Calculated properties

ScAl5N6 [P-4m2], (110) plane strained biaxially by +1.6%; hybrid DFT (HSE06); computed band gap: 3.8 eV
L12 TaRh3 [Pm-3m], -2.4% uniaxial deformation along [110]; DFT (PBEsol); lowest optical-branch frequency at the BZ center (negative for an imaginary mode): 129.5 1/cm
Cu2HgGeS2Te2 [Fmm2], +1.6% biaxial strain in the (010) plane, other dimensions held; DFT (r2SCAN); mean nearest-neighbour (NN) spacing: 2.448 Å; shortest bond length from Cu to its first coordination sphere: 2.345 Å; first-shell Cu bond distance (max.): 2.605 Å
TlInSeCl6 [I-4], -0.8% uniaxial deformation along [001]; GW (G0W0@r2SCAN); computed lowest direct band-gap energy E_dir: 4.133 eV
Co4PtNi [P6/mmm], P = 3 GPa; r2SCAN+rVV10; electronic DOS in a window of about ±0.2 eV centered on the Fermi energy: 0.727 states/eV per atom; electron spin polarization in an energy window around E_F: -64.45 %; largest atomic spin magnetic moment: 2.084 Bohr magnetons
SrCu2In2 [I4/mmm]; r2SCAN+rVV10; electronic DOS in a window of about ±0.2 eV centered on the Fermi energy: 0.465 states/eV per atom
V2NbMoSi4 [Pmm2]; DFT (PBEsol); Debye temperature (elastic): 426.3 K
RbAuS [P-6m2]; MACE-MPA-0 (machine-learned potential); bulk modulus K: 35 GPa
SnGeSTe [R3m], (0001) plane strained biaxially by +1.6%; DFT (PBEsol); cell parameter a: 4.174 Å; c: 20.15 Å; ρ_calc: 5.750 g/cm³; mean nearest-neighbour (NN) spacing: 2.807 Å; shortest bond length from S to its first coordination sphere: 2.761 Å; first-shell S bond distance (max.): 2.921 Å
Sn2Ge7Si3 [P3m1]; SG4; elastic constant C44: 32.49 GPa; Poisson's ratio (Hill): 0.269; empirically predicted hardness H_V: 5.493 GPa; longitudinal wave velocity of the polycrystalline aggregate: 4.867 km/s; v_t (polycrystal): 2.736 km/s; Debye temperature (elastic): 315.8 K
CuNiSn [P4/nmm]; DFT (LDA); computed band gap: 0.0 eV
MoNiAl2 [P4/mmm]; SevenNet-l3i5 (machine-learned potential) (remark: doubtful: it relaxed to a cell whose proportions differ from the given one's by over 8%); elastic constant C44: 81.77 GPa; Poisson's ratio (Hill): 0.361; longitudinal wave velocity of the polycrystalline aggregate: 5.972 km/s; v_t (polycrystal): 2.784 km/s; Debye temperature (elastic): 388.9 K